DFT results

## NiMoW2B3 (Cmcm)
DFT (r2SCAN) results
tungsten 5d density of states at the Fermi energy per eV per tungsten atom: 0.47
molybdenum 4d density of states at the Fermi energy per eV per molybdenum atom: 0.46
nickel 3d density of states at the Fermi energy per eV per nickel atom: 0.36
boron 2p density of states at the Fermi energy per eV per boron atom: 0.073

## Ti6PtC4 (Cmcm)
DFT (r2SCAN) results
titanium 3d density of states at the Fermi energy per eV per titanium atom: 0.45
platinum 5d density of states at the Fermi energy per eV per platinum atom: 0.22
carbon 2p density of states at the Fermi energy per eV per carbon atom: 0.071

## Ta2CTeS (P3m1)
r2SCAN+rVV10 results
tantalum 5d density of states at the Fermi energy per eV per tantalum atom: 0.33
carbon 2p density of states at the Fermi energy per eV per carbon atom: 0.026
tellurium 5s density of states at the Fermi energy per eV per tellurium atom: 0.006
tellurium 5p density of states at the Fermi energy per eV per tellurium atom: 0.20
sulfur 3p density of states at the Fermi energy per eV per sulfur atom: 0.082

## Pb3Lu5 (P63/mcm)
DFT (r2SCAN) results
lutetium 5d density of states at the Fermi energy per eV per lutetium atom: 0.68
lutetium 4f density of states at the Fermi energy per eV per lutetium atom: 0.001
lead 6s density of states at the Fermi energy per eV per lead atom: 0.008
lead 6p density of states at the Fermi energy per eV per lead atom: 0.075

## Pt3RhV2 (Pmm2)
DFT (r2SCAN) results
vanadium 3d density of states at the Fermi energy per eV per vanadium atom: 1.06
rhodium 4d density of states at the Fermi energy per eV per rhodium atom: 0.54
platinum 5d density of states at the Fermi energy per eV per platinum atom: 0.31

## Mg7TiH16 (Fm-3m)
DFT (r2SCAN) results
titanium 3d density of states at the Fermi energy per eV per titanium atom: 0.23
hydrogen 1s density of states at the Fermi energy per eV per hydrogen atom: 0.015

## Rh4Si3Sb (Pm)
DFT (r2SCAN) results
rhodium 4d density of states at the Fermi energy per eV per rhodium atom: 0.22
silicon 3p density of states at the Fermi energy per eV per silicon atom: 0.13
antimony 5s density of states at the Fermi energy per eV per antimony atom: 0.018
antimony 5p density of states at the Fermi energy per eV per antimony atom: 0.15

## LaRu3Si7 (R-3c)
DFT (r2SCAN) results
lanthanum 5d density of states at the Fermi energy per eV per lanthanum atom: 0.26
lanthanum 4f density of states at the Fermi energy per eV per lanthanum atom: 0.070
ruthenium 4d density of states at the Fermi energy per eV per ruthenium atom: 0.37
silicon 3p density of states at the Fermi energy per eV per silicon atom: 0.20

## Sn2Cu2Ca3P4 (P-3m1)
r2SCAN+rVV10 results
calcium 3d density of states at the Fermi energy per eV per calcium atom: 0.027
copper 3d density of states at the Fermi energy per eV per copper atom: 0.020
tin 5s density of states at the Fermi energy per eV per tin atom: 0.008
tin 5p density of states at the Fermi energy per eV per tin atom: 0.054
phosphorus 3p density of states at the Fermi energy per eV per phosphorus atom: 0.036

## BiBa4Br3 (Cmmm)
r2SCAN+rVV10 results
barium 5d density of states at the Fermi energy per eV per barium atom: 0.78
bismuth 6s density of states at the Fermi energy per eV per bismuth atom: 0.017
bismuth 6p density of states at the Fermi energy per eV per bismuth atom: 0.081
bromine 4p density of states at the Fermi energy per eV per bromine atom: 0.035

## Al4Rh5Hf (P4/mmm)
DFT (r2SCAN) results
hafnium 5d density of states at the Fermi energy per eV per hafnium atom: 0.60
rhodium 4d density of states at the Fermi energy per eV per rhodium atom: 0.23
aluminum 3p density of states at the Fermi energy per eV per aluminum atom: 0.097

## Ni5GaS (P4/mmm)
DFT (r2SCAN) results
nickel 3d density of states at the Fermi energy per eV per nickel atom: 0.60
gallium 4s density of states at the Fermi energy per eV per gallium atom: 0.019
gallium 4p density of states at the Fermi energy per eV per gallium atom: 0.25
sulfur 3p density of states at the Fermi energy per eV per sulfur atom: 0.33

## La7GeP5 (Cmcm)
r2SCAN+rVV10 results
lanthanum 5d density of states at the Fermi energy per eV per lanthanum atom: 0.35
lanthanum 4f density of states at the Fermi energy per eV per lanthanum atom: 0.029
germanium 4s density of states at the Fermi energy per eV per germanium atom: 0.005
germanium 4p density of states at the Fermi energy per eV per germanium atom: 0.13
phosphorus 3p density of states at the Fermi energy per eV per phosphorus atom: 0.041

## AuAg4Pd5 (P4/mmm)
DFT (r2SCAN) results
palladium 4d density of states at the Fermi energy per eV per palladium atom: 0.47
silver 4d density of states at the Fermi energy per eV per silver atom: 0.057
gold 5d density of states at the Fermi energy per eV per gold atom: 0.12

## LaMgZnAl (F-43m)
DFT (r2SCAN) results
lanthanum 5d density of states at the Fermi energy per eV per lanthanum atom: 0.35
lanthanum 4f density of states at the Fermi energy per eV per lanthanum atom: 0.15
zinc 3d density of states at the Fermi energy per eV per zinc atom: 0.005
aluminum 3p density of states at the Fermi energy per eV per aluminum atom: 0.25

## Ir2Rh3Mn2 (C2/m)
DFT (r2SCAN) results
manganese 3d density of states at the Fermi energy per eV per manganese atom: 0.42
rhodium 4d density of states at the Fermi energy per eV per rhodium atom: 0.92
iridium 5d density of states at the Fermi energy per eV per iridium atom: 0.86